formula; space group; case; method; remark; result
a shorted capacitor of wurtzite AlN (0001) between RuO2-ended SrRuO3(001) electrodes; -; 8 cation planes thick, cubic perovskite SrRuO3 strained to fit the film, single domain; r²SCAN+rVV10; not checked against measurements; average out-of-plane polar off-centering of cations relative to anions in the bulk 0.59 Å
amorphous GaZnO_x (Ga/Zn = 1/1); -; "Ga atom (bonded to 4 O; 3.97 Å from the defect) at an O vacancy holding two H (charge +2; as one H on metal and a hydroxyl; the missing O was bonded to 2 Ga and 1 Zn; nearest metals Ga at 1.7 Å, Ga at 2.1 Å, Zn at 2.2 Å, Zn at 3.3 Å and Zn at 3.5 Å)"; HSE06 on r²SCAN geometries; "such values missed their lab check; a learned potential made the glass"; gallium-71 quadrupolar coupling C_Q 15.2 MHz
AlHF on Al-terminated γ-TiAl(110); -; -; rev-vdW-DF2; this method missed its lab check; formation energy referenced to solid aluminum and HF gas -2.23 eV
amorphous HfO2 with 6.7 OH per nm²; -; "(cyclopentadienyl)tris(dimethylamido)hafnium adsorbed on a full inhibitor layer of acetylacetone (enol) (bound by Hacac + OH* → C5H7O2* + H2O; 3.3 per nm²), less one molecule per cell,, 1.19 nm² cell"; transition-state theory on rev-vdW-DF2//r²SCAN+rVV10; "not checked against measurements; one patch of a glass that a learned potential made; with estimated vibrations"; log10[k_des,mol (s⁻¹)] at 150 °C 12.8
splitting of the silicon–nitrogen bond of Si(OH)₂-NH in the Si(OH)₂NH(SiH₂NH)₃ ring, a molecular model of silicon nitride, on reaction with H₃PO₄ in water; -; associative pathway, 3 additional explicit waters, etchant concentration 1 mol/L; ωB97M-V/C-PCM//B3LYP-D4; "this method missed its lab check; the change with temperature is unreliable; ωB97M-V's Si-N barriers are far below those from measured etch rates"; "log10 of the Eyring rate constant per bond (s⁻¹) at 80 °C and 1 M etchant 5.5; log10 of the Eyring rate constant per bond (s⁻¹) at 160 °C and 1 M etchant 4.8"
substitutional Si on W sites at the WSi₂(110)/TiN(111) interface (tetragonal WSi₂, Ti-terminated TiN); -; antisite areal density 1/0.71 nm⁻², 4:9 coincidence-site supercell, twisted by 0.2°, with 1.2% and 0.4% strain on TiN; r2SCAN; "this method missed its lab check; an idealized interface, with no sites tried inside the TiN; the conductor would break within itself first"; "negative of the Rice–Wang embrittling potency for an antisite atom on the WSi₂ fracture surface -0.63 eV; antisite-induced change in the work of separation per area, WSi₂ fracture surface -0.14 J/m^2"
4H-SiC; P63mc; interstitial O next to interstitial O, 4H polytype, charge -2, Cs symmetry, further mode above the host's phonon bands: the only one, largest on a C with 4 Si as neighbours; r2SCAN; -; mode frequency (harmonic) 985 cm^-1
diamond-cubic germanium; Fd3̄m, no. 227; substitutional Cu, each chemical potential set to the energy per atom of the pure element; r²SCAN with HSE06 band edges; "an unsure finite-size correction; not checked against measurements"; "defect formation energy at mid-gap 1.47 eV; lowest-formation-energy charge state at midgap -2 e"